Simulation summary

r²SCAN+rVV10 gives triclinic C12H12BrPS [P-1] a splitting of the top two valence bands of 0.00 eV.

r2SCAN predicts that tetragonal GdMnFeGe2 [I-4m2] has a nearest-neighbour bond length d(Fe–Ge) of 2.47 Å, a nearest-neighbour bond length d(Mn–Ge) of 2.47 Å and a nearest-neighbour bond length d(Gd–Ge) of 3.11 Å.